Calculated properties

According to DFT-r2SCAN, B₂Fe₃O₈Rb₂ (space group C2) has a volumetric mass density of 3.87 g cm⁻³, an energy above the lowest-energy combination of other phases of 94 meV/atom and a cohesive energy per atom of 5.35 eV/atom.

At the DFT-r2SCAN level, AsNi₆Si₂ (space group P6̄2m) shows an average volume per atom of 11.1 Å³/atom.

According to DFT-r2SCAN, Al₇Cu₂Y₃ (space group R3̄m) has a formation energy per atom of -0.54 eV/atom.

According to r2SCAN+U, CoNa₂O₃ (space group Cmc2₁) has a transport spin polarization for the optimal current direction of 0.0 %, a maximal altermagnetic spin-splitting energy of 0.00 eV, an average AM spin splitting of 0.000 eV and an energy by which the lowest altermagnetic ordering is favored over its best non-AM competitor of 0.0 meV per magnetic atom.

According to r2SCANh, Li3Mg2TaO6 (space group Fddd) has a formation energy per atom of -2.80 eV/atom.

According to r2SCAN+U+rVV10, F₇MnTlZr (space group Cmcm) (remark: the magnetic order is undecided) has a magnetic moment per atom of 0.00 μB per atom.

At the DFT-r2SCAN level, SrCu2S2 (space group Fmmm) shows a magnetic moment per atom of 0.00 μB per atom.

According to r2SCAN+rVV10, Pb₃Rh₂Te₃ (space group R3̄) has an average volume per atom of 27.3 Å³/atom.

According to PET-MAD, harmonic (on a structure that the potential relaxed and DFT didn't), BiO₄Ra₂ (space group I4/mmm) has a frequency of the softest zone-centre optic mode with a machine-learning interatomic potential (negative when imaginary) of -44 cm^-1, a MLIP highest zone-center phonon frequency without the non-analytical correction of 450 cm^-1, a lowest phonon frequency at cell-doubling wavevectors from a machine-learning potential (negative if imaginary) of -107 cm^-1, a largest imaginary phonon frequency from a machine-learning potential (given as negative, 0 if none) of -107 cm^-1 and an upper limit of the phonon spectrum predicted by an ML potential of 529 cm^-1.

At the r2SCAN+U level, CrSb3O6 (space group R3m) shows an average volume per atom of 18.7 Å³/atom.

According to r2SCAN+rVV10, BaSrAl8Te14 (space group Pm) has a calculated bandgap of 1.90 eV.

At the DFT-r2SCAN level, As₆Mg₄Rh₇ (space group Im3̄m) shows a volumetric mass density of 7.96 g cm⁻³, an energy above the lowest-energy combination of other phases of -74 meV/atom, a cohesive energy per atom of 4.36 eV/atom and a N(EF) of 0.33 per eV per atom.